DFT results

pyridine adsorbed on bare Ge(100), with buckled dimers (p(2×2)) (adsorbed without dissociation, 0.78/nm²) was studied in r2SCAN+rVV10, where its min. d(N–Ge), adsorbate N to surface Ge equals 2.04 Å and its largest Δd(C-N) on adsorption equals 0.011 Å.